Simulation summary

- VIrGe (F-43m): PBEsol mean atomic volume 16 A^3/atom
- Ca₂HgO₃ (R-3m): HSE06 E_form -2.2 eV per atom